Calculated properties

Calculations on Ti3GaC2 (space group P63/mmc) with PBEsol yield a total magnetic moment per atom of 0.0 Bohr magnetons per atom.
Calculations on Mn6Si2B (space group P-62m, #189) with r2SCAN yield a calculated energy band gap of 0.0 eV.
Calculations on the (100) surface of Ca3Ga2Ge4O14 (space group C2) with r2SCAN yield an ionization potential of 6.9 eV.
With r2SCAN, we obtain for a dilute Se impurity in Hf4GaN2 (space group Cmcm, #63) an enthalpy of solution of Se substituting for N of -0.05 eV, a heat of solution of selenium on the nitrogen sublattice at the solubility limit of 2.25 eV and a volume change per Se atom substituting for N of 17.6 Å3.